DFT results

We ran optB88-vdW//r2SCAN+rVV10 on the reaction [C6H5O]* + Ru(tmm)(CO)3 → [C6H5O]Ru(tmm)(CO)2* + CO (Ru(tmm)(CO)3 = tricarbonyl(trimethylenemethane)ruthenium) at a full inhibitor layer of phenol (bound by phenol + OH* → C6H5O* + H2O; 4.1 per nm²), less one molecule per cell, on a-SiO2 slab with 4.1 surface OH per nm² (1.45 nm² supercell) (remark: not checked against measurements; from a constrained structure, not a true saddle; one patch of a glass that a learned potential made; the slab has a lower form) and found that its E_TS relative to the separated reactants is 1.63 eV and its activation energy E_a referenced to the adsorbed state is 2.44 eV.